First-principles data

compound	space group	case	functional	remark	result
tetragonal ZrSiO₄	I4₁/amd	P dopant on a Si site adjacent to an Y dopant on a Zr site, q = +1, S = 1/2, approximate Cs symmetry	PBEsol on HSE06 geometries	-	sum of O atomic spin populations 1.05 electrons; sum of P atomic spin populations 0.00 electrons; sum of Si atomic spin populations -0.02 electrons; sum of Y atomic spin populations 0.00 electrons; sum of Zr atomic spin populations -0.03 electrons
rutile TiO₂	P4₂/mnm	Pd dopant on a Ti site, q = +2, S = 1, approx. Cs point group	hybrid DFT (HSE06)	a lower, rearranged state exists	sum of O atomic spin populations 1.97 electrons; sum of Pd atomic spin populations 0.13 electrons; sum of Ti atomic spin populations -0.10 electrons
alpha-quartz SiO2	P3221	S on O's site next to interstitial O, charge -1, spin 1/2, about C1 symmetry	PBEsol on HSE06 geometries	this charge is never the stable one	sum of O atomic spin populations 0.31 electrons; sum of S atomic spin populations 0.69 electrons; sum of Si atomic spin populations 0.00 electrons
monoclinic ZrO₂	P2₁/c	vanadium dopant on a Zr site, charge state -2, total spin 3/2, approximate point group C1	PBEsol on HSE06 geometries	-	sum of O atomic spin populations 0.30 electrons; sum of V atomic spin populations 2.49 electrons; sum of Zr atomic spin populations 0.21 electrons